Calculated properties

Sn_4 on H-terminated Si(100)-(2×1), one H per dimer atom, most stable structure located, not reacted with the substrate | HSE06+D3(BJ)//r²SCAN+rVV10 (remark: the same calculation in r2SCAN+rVV10 missed its lab check; rests on an intact structure that is metastable against reacting with the surface) | E_b = (E_slab + n E_atom − E_cluster/slab)/n: 2.51 eV | E_2 + E_2 − E_N (adsorbed clusters, N the total number of atoms): 1.95 eV
amorphous In-Zn mixed oxide with a molar In-to-Zn ratio of 2:1, O atom (bonded to 4 In; 2.83 Å from the defect) at interstitial H (charge +1; as a hydroxyl; nearest metals Zn at 2.4 Å, In at 2.6 Å, In at 2.8 Å, In at 2.8 Å and In at 3.4 Å) | HSE06 on r²SCAN geometries (remark: such values missed their lab check; a learned potential made the glass; includes a lasting rearrangement of the glass) | nuclear quadrupole coupling constant C_Q of ¹⁷O: 2.29 MHz
(CH₃)₂NNH₂(ads) → CH₃N(CH₂)NH₂(ads) + H(ads) on Rh(111) at a Cl precoverage of 6.0 nm⁻², slab area 1.01 × 10⁻¹⁴ cm² per cell | harmonic transition-state theory on RPBE//rev-vdW-DF2 (remark: any barrier to entering the layer is left out; may be too fast, as any rise to the separated fragments isn't counted) | common logarithm of the reaction probability per surface collision from the gas phase at 300 °C, layer blocking not included: -12.9
dissociation of adsorbed CHCHCCHCH into CHCHCCHC* and H* on Al-terminated NiAl(100) | r²SCAN+rVV10//rev-vdW-DF2 (remark: not checked against measurements) | reaction energy relative to isolated adsorbed species, without coadsorbate interactions: 0.98 eV
aminated monoclinic HfO2(001), with 3.8 bridging NH2 and 3.8 bridging OH per nm², surface Hf atom (bonded to 5 O and N, and to S of the adsorbate; 1.3 Å below the adsorbate-free surface's top heavy atom) beside intact adsorbed H2S, coverage 0.95 per nm² | r²SCAN ΔSCF on r²SCAN+rVV10 geometries (remark: its lab check passed, but had no case like this; the surface is metastable, as it has a lower form; its calibration, in a metal, may not carry over; less sure for a transition metal in a compound) | Hf 4f7/2 core ionization energy (relative to the vacuum level of the surface with no adsorbate, calibrated using one experimental peak): 20.61 eV
an O vacancy with added 2 H near the interface of amorphous ZrO2 on amorphous SiO2, 1.2 Å into the amorphous ZrO2 from interface 1 | HISS (remark: one site in one model; a metastable level in HSE06; the passivant doesn't stay bonded at the defect; the same calculation in HSE06 missed its lab check) | (+3/+2) charge transition level above the VBM of amorphous ZrO₂: 2.43 eV
1L-WS₂, one impact of a neutral 25 eV Ar atom, normal incidence, on a line 1.08 Å from S at the top and 1.12 Å from W 1.6 Å below the top, slab at 0 K, depth measured down from the highest host atom, negative above it | r²SCAN molecular dynamics (remark: one trajectory, not a mean) | slab kinetic energy at 1.2 fs: 0.00 eV | slab kinetic energy at 7.1 fs: 0.00 eV | slab kinetic energy at 13 fs: 0.01 eV | slab kinetic energy at 19.2 fs: 0.28 eV | slab kinetic energy at 26.5 fs: 2.70 eV | slab kinetic energy at 39.2 fs: 3.88 eV
wurtzite CdS in P6₃mc, no. 186, Au on the Cd site (Au(Cd)), growth conditions chosen to minimise the dopant's formation energy, chemical potentials of 0 eV (Au) and -1.39 eV (Cd) referenced to the elements | r²SCAN+rVV10 with HSE06 band edges (remark: an unsure finite-size correction; not checked against measurements) | E_form at the VBM (q = +3): 1.58 eV
NbAl3 in I4/mmm, D022 structure, in uniaxial strain normal to (100), lateral lattice held | r2SCAN | energy relative to the unstrained structure at 1.2% tensile strain: 1.9 meV per atom | energy relative to the unstrained structure at 3% tensile strain: 11.3 meV per atom | energy relative to the unstrained structure at 6% tensile strain: 43.2 meV per atom | energy relative to the unstrained structure at 9% tensile strain: 92.6 meV per atom | energy relative to the unstrained structure at 12% tensile strain: 156.7 meV per atom | energy relative to the unstrained structure at 15% tensile strain: 232.6 meV per atom
protolytic elimination of C₂H₆ from Al(C₂H₅)₂(NH₂) + NH₃ to form Al(C₂H₅)(NH₂)₂ in the gas phase | ωB97X-D3(BJ) | 298 K reaction entropy at 1 bar: 10.1 J/(mol K) | zero-point vibrational energy contribution to the heat of reaction: 3.0 kJ mol⁻¹
TaAl₃ in I4/mmm, no. 139, D022 structure, shear on the (001) plane in the [110] direction, remaining stresses relaxed to zero | RPBE (remark: not checked against measurements; in r2SCAN an instability sets in before the peak) | critical engineering shear strain at the stress peak: 24.5 %
gaseous PHEt, name: ethylhydridophosphorus | binary-encounter-Bethe (BEB) theory on G0W0 levels//ωB97X-D3(BJ) (remark: not checked against measurements) | total electron-impact ionization cross section at 10 eV: 0.141 Å² | total electron-impact ionization cross section at 12 eV: 0.663 Å² | total electron-impact ionization cross section at 15 eV: 1.92 Å² | total electron-impact ionization cross section at 20 eV: 4.36 Å² | total electron-impact ionization cross section at 30 eV: 7.73 Å² | total electron-impact ionization cross section at 50 eV: 10.1 Å²
amorphous In-Ga-Zn-O (In:Ga:Zn = 3:1:2), In atom (bonded to 4 O; 3.80 Å from the defect) at an O vacancy with one H 2.1 Å away (charge -1; as H on metal; the missing O was bonded to 3 In; the metals nearest to the vacant site are In at 1.8 Å, In at 2.1 Å, In at 2.5 Å, In at 3.7 Å and In at 3.7 Å) | LAK on r²SCAN geometries (remark: such values missed their lab check, which had only other elements; a learned potential made the glass; the structure isn't a minimum in HSE06; it may ionize in a larger cell; metals trap two of the electrons, and in HSE06 such forms are almost never as stable as charge +1) | C_Q(¹¹⁵In): 224 MHz
B/Au(111) (single adatom) | PBEsol (remark: not checked against measurements) | adsorption energy referenced to the isolated gas-phase atom (negative if bound): -5.128 eV
migration of Zr along a Σ3 [1-10](111) symmetric tilt grain boundary in fcc-Al | r2SCAN (remark: this method missed its lab check) | ΔE for moving the solute from its most stable bulk Al site to the segregation site (negative = downhill): -0.23 eV
Na/Zn(0001) (single adatom) | PBEsol (remark: the same calculation in r2SCAN+rVV10 missed its lab check on metal adatoms) | adsorption energy referenced to the isolated gas-phase atom (negative if bound): -1.127 eV
low-density amorphous structure of InGaZnO₄ at 4.75 grams per cubic centimetre, Zn atom (neighbours O at 1.85, 1.95 and 2.01 Å; nearest metal In at 2.99 Å; 2.25 Å from the defect) at an O vacancy with one H 3.1 Å away (charge 0; as H on metal; the missing O was bonded to 1 In, 1 Ga and 1 Zn; the metals nearest to the vacant site are In at 1.7 Å, Zn at 2.2 Å, Zn at 3.2 Å, In at 3.4 Å and Ga at 3.4 Å) | r2SCAN (remark: a learned potential made the glass; this form is never the stable one in HSE06) | atomic s spin population ρ_s in the PAW sphere: 0.002 electrons | p-projected spin density integrated over the atomic PAW sphere: 0.004 electrons | d-orbital spin population in the atom's PAW sphere: 0.005 electrons
silicon at the Σ5 (001) twist grain boundary in body-centered cubic tungsten, preferred segregation site, areal solute density 1/1.00 nm⁻² | r2SCAN | smallest Si-W spacing around the Si solute: 2.62 Å | net Bader charge of the Si solute: -0.51 e | Voronoi volume of the Si solute: 15.6 Å³
amorphous In-Ga-Zn-O (In:Ga:Zn = 3:2:1), O atom (bonded to 2 In, 1 Ga and 1 Zn at 1.90 to 2.21 Å), melt-quench model no. 3, without defects | HSE06 on r²SCAN geometries (remark: such values missed their lab check; a learned potential made the glass) | nuclear quadrupole coupling constant C_Q of ¹⁷O: 2.85 MHz
WOCl₄(ads) → WOCl₃(ads) + Cl(ads) on WSi₂(112) (tetragonal, Si termination, I precoverage 5.6 nm⁻²), slab area 1.24 × 10⁻¹⁴ cm² per cell | r²SCAN+rVV10//rev-vdW-DF2 (remark: the same calculation in rev-vdW-DF2 missed its lab check on clean surfaces' barriers; the layer has a lower arrangement that the search missed; the barrier may be too high, as the path starts above the reactants' lowest state; the saddle has no imaginary mode on a rigid slab; the surface itself rearranges; the layer rearranges into a higher form than its reference, and a lower one may exist; may include a further rebuilding of the surface; it binds differently on the clean surface; the clean surface's value is doubtful) | transition-state energy relative to that on the clean surface, both referenced to the gas phase: 2.02 eV
zinc-blende Ge₀.₅Si₀.₅ in F-43m, no. 216, Cd on the Si site (Cd(Si)), ordered approximant, net defect charge -2 e, 1×10²⁶ defects/m³, e-ph scattering omitted | r²SCAN + T-matrix and Boltzmann transport (remark: this method missed its lab check on dopants that give free carriers; the real, disordered material conducts heat much less well) | average phonon-defect relaxation rate 1/τ at 0.5 THz, mass mismatch only: 0.014 ns⁻¹ | average phonon-defect relaxation rate 1/τ at 1 THz, mass mismatch only: 0.26 ns⁻¹ | average phonon-defect relaxation rate 1/τ at 1.5 THz, mass mismatch only: 2.0 ns⁻¹ | average phonon-defect relaxation rate 1/τ at 2 THz, mass mismatch only: 14 ns⁻¹ | average phonon-defect relaxation rate 1/τ at 3 THz, mass mismatch only: 49 ns⁻¹ | average phonon-defect relaxation rate 1/τ at 4 THz, mass mismatch only: 23 ns⁻¹
bare Ru(0001), ordered monolayer of the sulfonic acid C10H5F17O3S (R-SO3H → RSO3* + ½ H2, R = 1H,1H,2H,2H-perfluorodecyl), 3.17 molecules per nm², 2 per cell | rev-vdW-DF2 (remark: not checked against measurements) | energy change per molecule on reaction of the gas with the uncoated surface (negative if energy is released): -2.47 eV | reaction energy per unit area relative to the uncoated surface and gas-phase molecules (negative = favorable): -7.8 eV/nm² | WF of the uncoated surface: 5.35 eV
Ru on N's site in free-standing monolayer h-BN | dielectric-dependent range-separated hybrid r²SCAN (remark: the conduction band edge is a weakly bound state; such values missed their lab check) | (0/+1) donor level below the conduction band: 5.62 eV | (-1/0) acceptor level below the conduction band: 2.56 eV
sinoite (Si₂N₂O), O on the N site (O(N)), total magnetic moment 1 μB for q = -2 and 0 μB for q = -3 | HISS (remark: one charge is never the lowest (negative U); one vibration describes it poorly; such values missed their lab check) | S_HR in charge state -2, from the geometry of charge state -3: 36 | effective vibrational quantum ħΩ at charge -2 along the generalized coordinate Q between charge states -2 and -3: 50 meV | S_HR in charge state -3, from the geometry of charge state -2: 43 | effective vibrational quantum ħΩ at charge -3 along the generalized coordinate Q between charge states -2 and -3: 28 meV | photoluminescence linewidth at 0 K for recombination of a valence-band hole with the defect in charge state -3: 0.54 eV